DFT results

polar o-HfO<sub>2</sub> with 3.12% of the cations replaced by Si (zero external stress, one Hf<sub>31</sub>SiO<sub>64</sub> SQS supercell, one domain, index 1 for the long axis and 3 for the polar axis, pointing along P relative to fluorite) was studied in DFT-r2SCAN (remark: not checked against measurements), where its piezoelectric tensor component e<sub>33</sub> equals -1.46 C m⁻², its piezoelectric tensor component e<sub>31</sub> equals -2.28 C m⁻², its piezoelectric tensor component e<sub>32</sub> equals -1.47 C m⁻², its piezoelectric tensor component e<sub>15</sub> equals -0.51 C m⁻² and its piezoelectric tensor component e<sub>24</sub> equals 0.86 C m⁻².
Within one-shot HSE06 on r²SCAN+rVV10 orbitals and geometries, a free-standing (010) slab of polar orthorhombic (Pca21) Hf<sub>0.5</sub>Zr<sub>0.5</sub>O<sub>2</sub> with 6 cation layers (bare faces, alternately stacked Hf and Zr planes, polar direction parallel to c) (remark: not checked against measurements; the k-mesh can miss a band edge) is found to have an electron affinity (EA) based on the bulk conduction band edge, averaged over the top and bottom surfaces of 2.68 eV.
the gas-phase ligand exchange Sn(N(CH3)2)4 + AlH3 → SnH(N(CH3)2)3 + AlH2(N(CH3)2) was studied in ωB97X-D3(BJ), where its Sn–H internuclear separation for the new bond in the first-listed product equals 1.71 Å, its first-product Mayer bond order for the newly created Sn–H bond equals 0.94, its first product's Hirshfeld charge on tin equals 0.60 e, its d(Al–N) of the new bond in the second product equals 1.77 Å, its Mayer bond order (MBO) of the newly formed Al–N bond in the second product equals 1.20 and its Hirshfeld charge at the Al center of the second product equals 0.49 e.
lone Ir adatom on a suspended 1H-MoS<sub>2</sub> sheet, one layer thick, with a 21.8° tilt boundary of pentagons and heptagons with Mo-Mo bonds was studied in RPBE on r²SCAN+rVV10 geometries (remark: not checked against measurements; assumes that the spin changes freely; leaving the opening costs more), where its through-sheet diffusion barrier from where the atom lands equals 1.10 eV and its energy barrier for passing through the monolayer from its lowest-energy site equals 1.16 eV.
The reaction [CH3O3S]* + Hf(NMe2)4 → NMe2* + [CH3O3S]Hf(NMe2)3 (Hf(NMe2)4 = tetrakis(dimethylamido)hafnium) at a full inhibitor layer of methanesulfonic acid (bound by MeSO3H + OH* → CH3SO3* + H2O; 3.4 per nm²), less one molecule per cell, on amorphous SiO2 with 4.1 OH per nm² (1.45 nm² cell) was studied in optB88-vdW//r²SCAN+rVV10 (remark: not checked against measurements; a higher saddle may lie on the way; an unconfirmed saddle; one patch of a glass that a learned potential made; the slab has a lower form), where its transition-state energy relative to the separated reactants equals -0.70 eV and its surface reaction barrier starting from the adsorbed state equals 0.32 eV.
Within B2GP-PLYP-D3(BJ)//ωB97X-D3(BJ), the gas-phase dissociative ionization e⁻ + Al(nPr)Cl2 → AlCl2 + nPr⁺ (rearranged) + 2 e⁻ (remark: not checked against measurements) is found to have a thermodynamic energy threshold E<sub>thr</sub> at 0 K of 10.50 eV.
Within optB88-vdW//rev-vdW-DF2, the reaction RuO(chd)* → RuO* + chd* on Ru(10-15) (chd: 1,3-cyclohexadiene) (remark: this method puts whole depositions too far uphill) is found to have a surface reaction energy ΔE, each adsorbate in its own cell of -0.53 eV.
the dissociation of adsorbed CH<sub>3</sub>NH<sub>2</sub> into adsorbed CH<sub>3</sub>NH and H on Cu(111) was studied in harmonic transition-state theory on optB88-vdW//rev-vdW-DF2 (remark: the same calculation in rev-vdW-DF2 missed its lab check on barriers), where its log₁₀ of the forward rate constant k<sub>f</sub> (s⁻¹) at 200 °C equals -2.4, its log₁₀ of the forward rate constant k<sub>f</sub> (s⁻¹) at 300 °C equals 0.3, its log₁₀ of the forward rate constant k<sub>f</sub> (s⁻¹) at 400 °C equals 2.2, its 300 °C reverse rate constant per site at unit coverages, log10(k/s⁻¹) equals 5.2 and its log10 of the reactive sticking coefficient at 300 °C equals -9.1.
perovskite SrHfO3 with 1 Hf vacancy and 2 O vacancies in 8 formula units (lowest arrangement found, stress-free, space group P1) was studied in r²SCAN+rVV10 (remark: not checked against measurements), where its computed E<sub>g</sub> equals 3.30 eV.
Within transition-state theory on rev-vdW-DF2//r²SCAN+rVV10, the reaction C5H14NSi* + H2 → SiMe3(NMe2) + H* at a full inhibitor layer of (dimethylamino)trimethylsilane (bound by SiMe3(NMe2) → SiC5H14N* + ½ H2; 1.8 per nm²) on bare (111) face of platinum (in-plane cell area 1.67 nm², pressure of the gas 10 Pa) (remark: r2SCAN+rVV10 missed its lab check on layers' densities and losses) is found to have an Arrhenius activation energy of the reaction from the adsorbed state at 250 °C of 0.28 eV, a log10 of the first-order rate constant for reaction of the adsorbed species, in s⁻¹, at 250 °C of 9.6, a base-10 logarithm of the reverse rate coefficient in s⁻¹ at 250 °C of 6.0, an Arrhenius-form activation energy for release of the gaseous product from the surface at 250 °C of 0.92 eV, a log10 k in s⁻¹ for the product desorption step at 250 °C of 9.8 and a log10 of the reaction probability at 250 °C of -4.4.
Within DFT-r2SCAN, a Ga atom (bonded to 4 O; 2.70 Å from the defect) at interstitial H (charge -1; as H on metal; nearest metals Zn at 1.6 Å, In at 2.1 Å, Ga at 2.7 Å, Zn at 2.8 Å and In at 3.2 Å) in a-InGaZnO (In:Ga:Zn = 2:1:1) (remark: such values missed their lab check; a learned potential made the glass; usually not the lowest form at this charge) is found to have a ⁷¹Ga NMR quadrupolar coupling parameter C_Q of 13.9 MHz and a quadrupolar asymmetry of 0.38.
Within optB88-vdW//rev-vdW-DF2, the reaction Mo(PhMe)2* + O* → Mo(PhMe)* + cyclo[C(CH3)(O)CHCHCHCHCH]* on Mo(110) (remark: this method puts whole depositions too far uphill) is found to have a surface reaction energy ΔE, each adsorbate in its own cell of -1.38 eV.